* tetragonal Sr2GaNbO6 (space group I4/m, tetragonal), F_O, Wyck. 8h, x/a = 0.22, y/b = 0.28, z/c = 0: r²SCAN with HSE06 band edges (remark: further charges may be stable) ZPL energy for hole capture by the 0 charge state 4.00 eV, E_rel (h⁺ capture at q = 0) 0.97 eV, mean phonon energy Eph for capture of a hole by the 0 charge state 80 meV, S (Huang–Rhys, lower bound) for h⁺ capture at q = 0 12.0, classical hole capture barrier (q = 0) 2.37 eV, emission peak energy for radiative hole capture in charge state 0 3.03 eV
* rock-salt MgS (space group Fm-3m), Cu on Mg's site: r²SCAN with HSE06 band edges zero-phonon transition energy for electron capture by the q = 0 defect 2.19 eV, relaxation energy for electron capture in charge state 0 0.61 eV, average phonon energy ⟨ħω⟩ for electron trapping at a defect of charge 0 33 meV, lower bound on the electron–phonon coupling strength (Huang–Rhys S) for electron capture at defect charge 0 18.7, classical electron capture barrier for charge state 0 1.02 eV, peak emission energy Eem for electron capture at charge 0 (if radiative) 1.58 eV
* face-centered cubic Rh, dilute Cr impurity: r²SCAN (remark: it replaces Rh) solution energy relative to the elemental solute -0.55 eV, dissolution enthalpy under solute-saturated conditions 0.07 eV, volume change -0.8 Å³ per solute atom, impurity moment μ_imp 2.5 μ_B
* monoclinic CdSbP (space group C2, monoclinic), H_i, at the chemical potential limit most favorable to the defect: r²SCAN+rVV10 with HSE06 band edges formation energy (EF = Eg/2) 0.96 eV
* rhombohedral Ba3Y4O9 (space group R32, rhombohedral): r²SCAN hull distance 24 meV/atom, cohesive energy (E_coh) 6.47 eV/atom, theoretical density 5.55 g/cm3
* (001) monoclinic Nb4RhPt3 surface (space group C2/m, monoclinic), terminated by Nb over Pt, Nb and Rh: r²SCAN workfunction 3.55 eV
* (001) tetragonal Cd4TeSeS2 surface (space group I-42m, tetragonal), terminated by half a plane of Cd over 2 S, from the bulk band edges: HSE CBM depth below vacuum 4.34 eV
* (110) fcc Pt surface, terminated by Pt over Pt: r²SCAN surface energy γ 2.11 J/m²; vs lab value: Pt (Fm-3m): mean surface energy 2.28 J/m² (polycrystal)
* (0001) hexagonal SrLaPd4In2 surface (space group P-6m2, hexagonal), terminated by Pd over In and, on the other side, terminated by Sr over Pd: r²SCAN mean specific surface energy 0.79 J/m², mean tensile surface stress averaged over in-plane directions 0.2 N/m
* tetragonal AgZn2InS4 (space group I-42m, tetragonal), V_In: r²SCAN with HSE06 band edges (remark: further charges may be stable) (+2/+1) CTL above the VBM 0.42 eV, (+2/+1) CTL below the CBM 1.76 eV, (+1/0) CTL above the VBM 0.84 eV, donor ionization energy (+1/0) 1.33 eV, acceptor ionization energy (0/-1) 1.00 eV, (0/-1) CTL below the CBM 1.18 eV
* LiTbSe2 (space group R-3m), (0001) surface, ending in half a plane of Li over Se: r²SCAN surface energy γ 0.31 J/m²
* (100) orthorhombic KNa2FeO3 surface (space group Pnma, orthorhombic), terminated by half a plane of Na4O2 over KFeO: r²SCAN+U energy of filled surface states above the top of the valence band 0.27 eV, energy of the lowest unoccupied surface state below the CBM 1.56 eV, mean of the two principal surface stresses (tension positive) -0.1 N/m